Q: What does HSE06 ΔSCF on r²SCAN+rVV10 geometries give for a C atom (in a molecule with no bond to the surface; bonded to 2 H and 2 C; one of 5 alike) of intact adsorbed (1,5-cyclooctadiene)(ethylcyclopentadienyl)iridium on (101) face of alpha-cristobalite SiO2 carrying 4.9 hydroxyls per square nanometre as single silanols (coverage 0.61 per nm²) (remark: its lab check passed, but had no case like this)?
A: The C 1s binding energy (referenced to the vacuum level of the adsorbate-free surface, calibrated to one measured line) is 290.05 eV.